Calculated properties

Formula & Symmetry & Functional & Remark & Result \\
\hline
ordered Hf$_{0.5}$Zr$_{0.5}$GeO$_{4}$ & I-4m2 & MACE-MPA-0+D3(BJ) (machine-learned potential) & - & elastic modulus C$_{44}$ 79.24 GPa; max. Γ phonon freq. (computed cell) 868.3 cm^-1; Hill-averaged Poisson ratio 0.329; longitudinal wave velocity of the polycrystalline aggregate 6.988 km s⁻¹; speed of sound (shear waves, polycrystal) 3.529 km s⁻¹; Debye characteristic temperature from elastic data 516.4 K \\
Fe-Co-Pt-Ni compound Fe$_{3}$CoPtNi & P3m1 & EAM (force field) & - & elastic modulus C$_{44}$ 65.53 GPa; Hill-averaged Poisson ratio 0.340; longitudinal wave velocity of the polycrystalline aggregate 5.167 km s⁻¹; speed of sound (shear waves, polycrystal) 2.546 km s⁻¹; Debye characteristic temperature from elastic data 377.5 K \\
TiMoC & P3m1 & DFT (PBE) & - & elastic modulus C$_{44}$ 13.75 GPa \\
AsP$_{3}$ & R-3m & rev-vdW-DF2 & doubtful: differences from other cells or methods may come from unequal k-meshes, smearings or other settings & elastic modulus C$_{44}$ 62.24 GPa \\
HfSiC2 & P3m1 & PET-MAD-S 1.6+D3(BJ) (machine-learned potential) & - & elastic modulus C$_{44}$ 31.66 GPa; Hill-averaged Poisson ratio 0.322 \\
chalcopyrite magnesium germanium diphosphide & - & DFT (r2SCAN) & - & elastic modulus C$_{44}$ 51.34 GPa; Hill-averaged Poisson ratio 0.288; longitudinal wave velocity of the polycrystalline aggregate 6.328 km s⁻¹; speed of sound (shear waves, polycrystal) 3.451 km s⁻¹; Debye characteristic temperature from elastic data 409.1 K \\
Fe$_{2}$CoO$_{3}$ (iron cobalt oxide) & I4/mmm & PET-OMat-S (machine-learned potential) & - & elastic modulus C$_{44}$ 60.15 GPa \\
ordered AlP$_{0.75}$As$_{0.25}$ & R3m & PET-MAD-S 1.6 (machine-learned potential) & - & elastic modulus C$_{44}$ 39.98 GPa; Hill-averaged Poisson ratio 0.253; empirically predicted hardness H$_{V}$ 6.853 GPa; longitudinal wave velocity of the polycrystalline aggregate 7.109 km s⁻¹; speed of sound (shear waves, polycrystal) 4.090 km s⁻¹; Debye characteristic temperature from elastic data 489.4 K \\
ordered Sc$_{0.8}$In$_{0.2}$N & R-3m & PET-MAD-S 1.6 (machine-learned potential) & - & elastic modulus C$_{44}$ 126.5 GPa \\
GaAlNP & P3m1 & SevenNet-l3i5 (machine-learned potential) & - & elastic modulus C$_{44}$ 31.19 GPa; Hill-averaged Poisson ratio 0.330; empirically predicted hardness H$_{V}$ 5.196 GPa; longitudinal wave velocity of the polycrystalline aggregate 5.895 km s⁻¹; speed of sound (shear waves, polycrystal) 2.972 km s⁻¹; Debye characteristic temperature from elastic data 401.4 K \\
In4P3Sb & I-42m & MACE-MPA-0 (machine-learned potential) & - & elastic modulus C$_{44}$ 33.19 GPa; Hill-averaged Poisson ratio 0.322; empirically predicted hardness H$_{V}$ 3.621 GPa; longitudinal wave velocity of the polycrystalline aggregate 4.329 km s⁻¹; speed of sound (shear waves, polycrystal) 2.216 km s⁻¹; Debye characteristic temperature from elastic data 241.6 K \\
LuAsS4 & I41/amd & SevenNet-0 (machine-learned potential) & - & elastic modulus C$_{44}$ 15.71 GPa; max. Γ phonon freq. (computed cell) 373.6 cm^-1; Hill-averaged Poisson ratio 0.331; longitudinal wave velocity of the polycrystalline aggregate 3.828 km s⁻¹; speed of sound (shear waves, polycrystal) 1.925 km s⁻¹; Debye characteristic temperature from elastic data 221.0 K \\